Simulation summary

## fluorine incorporated in place of oxygen in an amorphous Ga-Zn-O network (Ga-to-Zn ratio of 1 to 5), O site, originally CN = 4 with r(O–Zn) = 1.93, 1.95, 1.95, 2.02 Å
DFT-HSE06 results
remark: a learned potential made the glass; not checked against measurements; one site in one model
Fermi level, counted upwards from the conduction band minimum, at which the ion takes two electrons and parts into a neutral O vacancy and a distant ion (charge +1): -0.08 eV

## reaction (Cp)* → CHCHCHCHCH* on Al/Ru-terminated RuAl(110)
r2SCAN+rVV10//rev-vdW-DF2 results
remark: not checked against measurements; the slab's lower magnetic state isn't used
ΔE of reaction with adsorbates at infinite separation: 0.13 eV

## gaseous Se2, name: diselenium
binary-encounter-Bethe (BEB) theory on G0W0 levels//ωB97X-D3(BJ) results
remark: not checked against measurements
10 eV total electron ionisation (EI) cross-section: 0.244 Å²
12 eV total electron ionisation (EI) cross-section: 1.02 Å²
15 eV total electron ionisation (EI) cross-section: 2.78 Å²
20 eV total electron ionisation (EI) cross-section: 5.01 Å²
30 eV total electron ionisation (EI) cross-section: 7.58 Å²
50 eV total electron ionisation (EI) cross-section: 8.95 Å²

## α-cristobalite SiO₂(101) with 4.9 Q³ silanols/nm², O atom (in C8H24N4O3Ta; bonded to H and O) of the adsorbed product of the step O-Ta(NMe2)4* + O3 → O-Ta(NMe2)3(NMeCH2-OOOH)* (earlier: Ta(NMe2)5 binds at O-H and loses NMe2 as HNMe2), surface coverage 0.61 nm⁻²
r2SCAN ΔSCF on r2SCAN+rVV10 geometries results
remark: not checked against measurements; the product may have lower forms
O 1s initial-state shift vs O bound to O in gaseous O₃: -0.77 eV